{"formula": "strontium palladium gold germanide (SrPd2AuGe)", "sg": "P4/nmm", "xc": "DFT-r2SCAN", "Pd quadrupolar coupling magnitude [MHz]": 42.3, "max. NQR freq. (Pd) [MHz]": 11.8, "main component Vzz of the EFG tensor at Ge [×10²¹ V/m²]": 2.84, "asymmetry parameter η of the Ge EFG tensor": 0.00, "Ge quadrupolar coupling magnitude [MHz]": 13.5, "max. NQR freq. (Ge) [MHz]": 2.24}
{"formula": "barium oxide (Ba4O3)", "sg": "P-43m", "xc": "r2SCAN+rVV10", "O quadrupolar coupling magnitude [MHz]": 0.433, "max. NQR freq. (O) [MHz]": 0.130}
{"formula": "As2O8SrZr", "sg": "P-3m1", "xc": "DFT-r2SCAN", "Zr quadrupolar coupling magnitude [MHz]": 21.6, "max. NQR freq. (Zr) [MHz]": 6.49, "main component Vzz of the EFG tensor at As [×10²¹ V/m²]": -9.33, "asymmetry parameter η of the As EFG tensor": 0.00, "As quadrupolar coupling magnitude [MHz]": 70.2, "max. NQR freq. (As) [MHz]": 35.1}
{"formula": "Li2YbGeO2S2", "sg": "C2", "xc": "DFT-r2SCAN", "Ge quadrupolar coupling magnitude [MHz]": 17.5, "max. NQR freq. (Ge) [MHz]": 2.84, "main component Vzz of the EFG tensor at O [×10²¹ V/m²]": 8.36, "asymmetry parameter η of the O EFG tensor": 0.09, "O quadrupolar coupling magnitude [MHz]": 5.17, "max. NQR freq. (O) [MHz]": 1.55}
{"formula": "ordered LiInSe1.5S0.5", "sg": "C2", "xc": "r2SCAN+rVV10", "In quadrupolar coupling magnitude [MHz]": 10.5, "max. NQR freq. (In) [MHz]": 1.68, "main component Vzz of the EFG tensor at S [×10²¹ V/m²]": -9.97, "asymmetry parameter η of the S EFG tensor": 0.78, "S quadrupolar coupling magnitude [MHz]": 16.7, "max. NQR freq. (S) [MHz]": 9.18}
{"formula": "BiInO4", "sg": "Cmmm", "xc": "DFT-r2SCAN", "In quadrupolar coupling magnitude [MHz]": 113, "max. NQR freq. (In) [MHz]": 18.7}
{"formula": "strontium manganese rhodium oxide (SrMnRhO6)", "sg": "P312", "xc": "DFT-r2SCAN", "Mn quadrupolar coupling magnitude [MHz]": 8.08, "max. NQR freq. (Mn) [MHz]": 2.42, "main component Vzz of the EFG tensor at Rh [×10²¹ V/m²]": 3.84, "asymmetry parameter η of the Rh EFG tensor": 0.00, "main component Vzz of the EFG tensor at O [×10²¹ V/m²]": 5.17, "asymmetry parameter η of the O EFG tensor": 0.63}
{"formula": "Dy3CuGeSe7", "sg": "P63", "xc": "DFT-r2SCAN", "Ge quadrupolar coupling magnitude [MHz]": 5.55, "max. NQR freq. (Ge) [MHz]": 0.924}